HfNb3C4 (Cmmm)
functional: HSE06
near-Fermi-level density of states (DOS, window half-width ≈ 0.2 eV): 0.277 states/eV per atom
Hill shear modulus: 230.8 GPa
E_VRH: 554.9 GPa
VRH Poisson's ratio: 0.202
longitudinal sound speed in the polycrystalline material: 8.178 km/s
shear sound speed (polycrystalline): 4.998 km/s

ordered Ga0.875Al0.125 (P-6m2, hexagonal)
functional: WC
near-Fermi-level density of states (DOS, window half-width ≈ 0.2 eV): 0.385 states/eV per atom

SnAgGe (F-43m, cubic), lattice parameters set to SnPtGe values
functional: HSE12s
near-Fermi-level density of states (DOS, window half-width ≈ 0.2 eV): 0.479 states/eV per atom

SrPtAuZn (R3m, rhombohedral), lattice parameters set to SrPtCuZn values
functional: BEEF-vdW
near-Fermi-level density of states (DOS, window half-width ≈ 0.2 eV): 0.278 states/eV per atom